Calculated properties

ZrPdAs₂, (100)-oriented slab, ~8 Å thick, indexed on the ordered crystal's axes, outermost Pd replaced by Pt by MGGAC => vacuum work function 4.81 eV
(100)-oriented tetragonal InSrN surface (P4/nmm), 5.8 Å thin film by r2SCAN+D3(BJ)-ATM => surface energy γ 1.07 J m-2
trigonal NiHf₆Te₂ (P31m) by PBEsol+DMFT => max. long-lived d moment (PM state) 0.054 μB, largest instantaneous d-electron local moment 1.073 μB
orthorhombic Cu₂Ca₃O₅ (Immm), neutral O self-interstitial, calculated in a cell of 50 atoms by GGA-PBEsol => DOS near EF (about ±0.4 eV) 0.207 states/eV per atom
CsLiMgS2 (I-4m2), (100) surface, 8.3 Å film by HSEsol => VBM depth below vacuum 5.70 eV
(101)-oriented tetragonal Sn₃AlCa₄ surface (I4/mcm), 5.3 Å thin film by PET-OMat-S (machine-learned potential) => surface energy γ 0.63 J m-2
CrVO4-type PVO₄, neutral P-on-vanadium antisite defect, calculated in a cell of 36 atoms by r²SCAN (remark: not the ground state) => total magnetic moment per cell 10 μB, maximum local spin moment 1.662 μB
orthorhombic NiCoFe₅Mn (Immm) by r²SCAN => DOS near EF (about ±0.4 eV) 0.674 states/eV per atom, spin polarization near EF -47.99 %, maximum local spin moment 2.987 μB
monoclinic SnCa₂GeSe₄ (P2/m), neutral missing Sn atom, calculated in a cell of 32 atoms by r²SCAN => mean radial displacement of the defect's first coordination shell (positive outward) 0.024 Å, largest host-atom relaxation distance 0.339 Å
RhGa4 (P-421c), (001) surface, 9.7 Å film by r²SCAN (remark: doubtful) => DOS near EF (about ±0.2 eV) 0.248 states/eV per atom
Li2TeS3 (P21/c), (010) surface, 17.0 Å film by r²SCAN (remark: doubtful: it includes the strain energy of another functional's geometry) => surface energy γ 0.42 J m-2
tetragonal Hf₅Te₄ (I4/m), In replacing Hf (13-fold site), 1 out of 15 by N12 => DOS near EF (about ±0.4 eV) 0.579 states/eV per atom
(100)-oriented monoclinic Cu₂Ag₇ surface (C2/m), 8.6 Å thin film by HSE12s => DOS near EF (about ±0.2 eV) 0.242 states/eV per atom
tetragonal Ga₂Pd₇Sc (I4/mmm) by PET-OMAD-S (machine-learned potential) => enthalpy of formation -0.65 eV atom⁻¹
tetragonal SnGa₂In (P4/nmm) by GGA-PBEsol => a 4.914 Å, unit-cell parameter c 7.394 Å, density 6.936 g/cm³, average nearest-neighbor distance 3.009 Å, shortest interatomic contact 2.939 Å
(100)-oriented orthorhombic MnErO₃ surface (Pnma), 8.2 Å thin film by GGA-PBEsol (remark: doubtful) => net spin moment 0.93 μB per atom